First-principles data

Crystal & Symmetry & Functional & Field gradient Vzz (Mo) [×10²¹ V/m²] & Field gradient's asymmetry (Mo) & Quadrupole coupling size (Mo) [MHz] & Highest NQR line (Mo) [MHz] \\
\hline
MoWTa & I4mm & r²SCAN & 0.51 & 0.00 & 0.274 & 0.082 \\